According to LAK on r2SCAN geometries, an In atom (bonded to 6 O; 3.88 Å from the defect) at interstitial H (charge -1; as H on metal; nearest metals Ga at 1.5 Å, In at 2.0 Å, In at 2.8 Å, Ga at 3.1 Å and In at 3.5 Å) in amorphous oxide of In and Ga in the atomic ratio 1:1 (remark: such values missed their lab check, which had only other elements; a learned potential made the glass; usually not the lowest form at this charge) has a C_Q(¹¹⁵In) of 304 MHz. According to r2SCAN with semicore states, an In atom (bonded to 5 O at 2.06 to 2.25 Å) in amorphous In-Ga-Zn oxide (In:Ga:Zn = 5:1:3) (defect-free, quenched sample 6) (remark: such values missed their lab check, which had only other elements; a learned potential made the glass) has a C_Q(¹¹⁵In) of -138 MHz. According to r2SCAN, an In atom (bonded to 4 O; to 5 O without the defect; 2.77 Å from the defect) at an O vacancy (charge +2; the missing O was bonded to 3 In; nearest metals In at 2.3 Å, In at 2.5 Å, In at 2.8 Å, In at 3.2 Å and In at 3.2 Å) in amorphous oxide of In and Zn in the atomic ratio 5:1 (remark: such values missed their lab check, which had only other elements; a learned potential made the glass) has a C_Q(¹¹⁵In) of 311 MHz and a η (EFG) of 0.27. According to HSE06 on r2SCAN geometries, an In atom (bonded to 5 O; to 6 O without the defect; 3.97 Å from the defect) at an O vacancy holding one H (charge -1; as H on metal; the missing O was bonded to 2 In and 2 Ga; nearest metals In at 1.6 Å, In at 2.0 Å, Ga at 2.2 Å, Ga at 3.0 Å and Ga at 3.3 Å) in amorphous In-Ga oxide (In:Ga = 2:1) (remark: such values missed their lab check, which had only other elements; a learned potential made the glass; it may ionize in a larger cell; metals trap two of the electrons, and in HSE06 such forms are almost never as stable as charge +1; includes a lasting rearrangement of the glass) has a C_Q(¹¹⁵In) of 239 MHz. At the HSE06 on r2SCAN geometries level, an In atom (bonded to 5 O; 3.80 Å from the defect) at interstitial H (charge -1; as H on metal; nearest metals Ga at 1.5 Å, Ga at 2.8 Å, Ga at 3.0 Å, Ga at 3.3 Å and In at 3.4 Å) in amorphous oxide of In and Ga in the atomic ratio 1:2 (remark: such values missed their lab check, which had only other elements; a learned potential made the glass; usually not the lowest form at this charge) shows a C_Q(¹¹⁵In) of -256 MHz. At the HSE06 on r2SCAN geometries level, an In atom (bonded to 4 O; to 5 O without the defect; 2.60 Å from the defect) at an O vacancy (charge +2; the missing O was bonded to 1 In and 3 Zn; nearest metals Zn at 2.2 Å, Zn at 2.2 Å, In at 2.6 Å, Zn at 2.6 Å and Zn at 3.5 Å) in amorphous oxide of In and Zn in the atomic ratio 1:3 (remark: such values missed their lab check, which had only other elements; a learned potential made the glass) shows a C_Q(¹¹⁵In) of -310 MHz. At the LAK on r2SCAN geometries level, an In atom (bonded to 4 O at 2.00 to 2.10 Å) (the lower in coupling of 2 such) in amorphous mixed oxide of indium, gallium and zinc in the atomic proportions 2:1:2 (pristine, quenched model 6) (remark: such values missed their lab check, which had only other elements; a learned potential made the glass) shows a C_Q(¹¹⁵In) of -241 MHz. At the LAK on r2SCAN geometries level, an In atom (bonded to 6 O; to 5 O without the defect; 2.93 Å from the defect) at interstitial H (charge -1; as a hydroxyl; nearest metals Ga at 2.4 Å, Ga at 2.5 Å, In at 2.6 Å, Ga at 2.7 Å and In at 2.9 Å) in amorphous mixed oxide of indium, gallium and zinc in the atomic proportions 2:3:1 (remark: such values missed their lab check, which had only other elements; a learned potential made the glass; it may ionize in a larger cell; metals trap two of the electrons, and in HSE06 such forms are almost never as stable as charge +1; the sign means little, as η is near 1) shows a C_Q(¹¹⁵In) of 167 MHz. At the LAK on r2SCAN geometries level, an In atom (bonded to 7 O at 2.14 to 2.58 Å) in amorphous oxide of In and Ga in the atomic ratio 3:1 (pristine, quenched model 5) (remark: such values missed their lab check, which had only other elements; a learned potential made the glass) shows a C_Q(¹¹⁵In) of 61 MHz. According to HSE06 on r2SCAN geometries, an In atom (with a share of the trapped electrons; neighbours O at 2.08, 2.22 and 2.26 Å; nearest metal In at 2.93 Å; 3.18 Å from the defect) at interstitial H (charge -1; as a hydroxyl; nearest metals In at 2.4 Å, In at 2.6 Å, In at 2.6 Å, In at 2.9 Å and In at 2.9 Å) in amorphous In2O3 (remark: such values missed their lab check, which had only other elements; a learned potential made the glass; it may ionize in a larger cell; metals trap two of the electrons, and in HSE06 such forms are almost never as stable as charge +1; includes a lasting rearrangement of the glass) has a C_Q(¹¹⁵In) of -467 MHz and a η (EFG) of 0.74. According to r2SCAN, an In atom (bonded to 5 O; 3.95 Å from the defect) at an O vacancy holding one H (charge +1; as H on metal; the missing O was bonded to 3 In and 1 Ga; nearest metals In at 2.1 Å, In at 2.3 Å, In at 2.3 Å, Ga at 2.4 Å and Ga at 3.7 Å) in amorphous mixed oxide of indium, gallium and zinc in the atomic proportions 3:2:1 (remark: such values missed their lab check, which had only other elements; a learned potential made the glass) has a C_Q(¹¹⁵In) of 90 MHz and a η (EFG) of 0.64. At the LAK on r2SCAN geometries level, an In atom (bonded to 5 O; 2.74 Å from the defect) at an O vacancy (charge 0; the missing O was bonded to 1 In and 2 Zn; nearest metals Zn at 1.9 Å, Zn at 2.0 Å, Ga at 2.7 Å, In at 2.7 Å and Zn at 3.5 Å) in amorphous In-Ga-Zn oxide (In:Ga:Zn = 1:1:2) (remark: such values missed their lab check, which had only other elements; a learned potential made the glass) shows a C_Q(¹¹⁵In) of 282 MHz.